PBEsol gives a (110) film of PdNi2Zn3 (about 8 Å thick) (remark: doubtful) a density of states N(E) averaged over approximately E_F ± 0.2 eV of 0.608 states/eV per atom. r²SCAN+D3(BJ) predicts that HfSbS4 (space group C2/m, #12) has a density of states N(E) averaged over approximately E_F ± 0.2 eV of 0.291 states/eV per atom. HSE06 gives a (001)-oriented PtPd4Cu4 surface (space group I4/mmm, #139) (7.4-Å-thick slab) (remark: doubtful) a density of states N(E) averaged over approximately E_F ± 0.2 eV of 0.322 states/eV per atom. HSE06 gives V2AlN (space group P63/mmc, #194) a density of states N(E) averaged over approximately E_F ± 0.2 eV of 0.440 states/eV per atom. PBEsol gives a (101)-oriented Mg2NbPd3 surface (space group P4/mmm, #123) (5.6-Å-thick slab) a density of states N(E) averaged over approximately E_F ± 0.2 eV of 0.587 states/eV per atom. WC gives a (100)-oriented Ru3Ir surface (space group Pmmn, #59) (4.3-Å-thick slab) a density of states N(E) averaged over approximately E_F ± 0.2 eV of 1.520 states/eV per atom. HSE06 gives a (100)-oriented Hf2B3 surface (space group Cmcm, #63) (3.4-Å-thick slab) a density of states N(E) averaged over approximately E_F ± 0.2 eV of 0.309 states/eV per atom. r2SCAN gives SrPdNiGa5 (space group Imm2, #44) a density of states N(E) averaged over approximately E_F ± 0.2 eV of 0.271 states/eV per atom. PBEsol predicts that Sc4RhCu2Ga (space group R-3m) has a density of states N(E) averaged over approximately E_F ± 0.2 eV of 0.642 states/eV per atom, an arithmetic mean of the Voigt and Reuss shear moduli of 46.98 GPa, a Hill Young's modulus E_H of 122.9 GPa, an elastic constant C11 of 174.1 GPa, an elastic constant C12 of 81.71 GPa and an elastic constant C13 of 62.66 GPa. LDA predicts that the (110) surface of Y3Cu4Zn2 (space group C2/m) (11.6 Å film) has a density of states N(E) averaged over approximately E_F ± 0.2 eV of 0.759 states/eV per atom. BEEF-vdW gives V4C3 (space group R-3m, #166) a density of states N(E) averaged over approximately E_F ± 0.2 eV of 0.502 states/eV per atom. PBEsol gives the (10-10) surface of CaAg2Ga (space group R-3m) (6.5 Å film) a density of states N(E) averaged over approximately E_F ± 0.2 eV of 0.514 states/eV per atom. HSE06 predicts that a (11-20)-oriented BaAgZn2 surface (space group R3m, #160) (6.7-Å-thick slab) has a density of states N(E) averaged over approximately E_F ± 0.2 eV of 0.409 states/eV per atom. HSE06 gives the (100) surface of GdAu2Si2 (space group I4/mmm) (6.3 Å film) a density of states N(E) averaged over approximately E_F ± 0.2 eV of 0.377 states/eV per atom, a spin polarization P close to the Fermi level of 5.13 % and a maximum spin magnetic moment on a single atom of 7.256 μ_B. r2SCAN predicts that the (11-20) surface of CoAuIn3 (space group P3m1) (4.5 Å film) has a density of states N(E) averaged over approximately E_F ± 0.2 eV of 0.748 states/eV per atom. PBEsol predicts that the (110) surface of FeCoPt (space group I4mm) (5.7 Å film) has a density of states N(E) averaged over approximately E_F ± 0.2 eV of 1.232 states/eV per atom, a spin polarization P close to the Fermi level of -57.39 % and a maximum spin magnetic moment on a single atom of 3.021 μ_B. PBEsol predicts that the (0001) surface of Sc6Sn2O (space group P-3m1) (5.1 Å film) has a density of states N(E) averaged over approximately E_F ± 0.2 eV of 1.436 states/eV per atom. r2SCAN predicts that a (010)-oriented ZrNiGe surface (space group Pnma, #62) (5.8-Å-thick slab) has a density of states N(E) averaged over approximately E_F ± 0.2 eV of 0.922 states/eV per atom. r2SCAN predicts that a (100)-oriented Pd3Sn surface (space group I4/mmm, #139) (4.1-Å-thick slab) has a density of states N(E) averaged over approximately E_F ± 0.2 eV of 0.523 states/eV per atom. HISS predicts that a (001)-oriented CrRh2Te4 surface (space group C2/m, #12) (5.9-Å-thick slab) has a density of states N(E) averaged over approximately E_F ± 0.2 eV of 0.275 states/eV per atom, a spin polarization P close to the Fermi level of 89.95 % and a maximum spin magnetic moment on a single atom of 3.452 μ_B. r²SCAN+SOC gives a (010)-oriented Pd5Au2Zn2 surface (space group C2/m, #12) (7.9-Å-thick slab) (remark: doubtful) a density of states N(E) averaged over approximately E_F ± 0.2 eV of 0.371 states/eV per atom. BEEF-vdW predicts that a (11-20)-oriented Ti2CoNi2Si4 surface (space group P3m1, #156) (3.8-Å-thick slab) has a density of states N(E) averaged over approximately E_F ± 0.2 eV of 0.769 states/eV per atom. PBEsol predicts that a (010)-oriented CoNiAl3 surface (space group Imm2, #44) (3.6-Å-thick slab) has a density of states N(E) averaged over approximately E_F ± 0.2 eV of 0.740 states/eV per atom, a spin polarization P close to the Fermi level of -1.19 % and a maximum spin magnetic moment on a single atom of 0.933 μ_B. HSE06 predicts that a (110)-oriented NbRhAu surface (space group I4mm, #107) (7.1-Å-thick slab) has a density of states N(E) averaged over approximately E_F ± 0.2 eV of 0.533 states/eV per atom.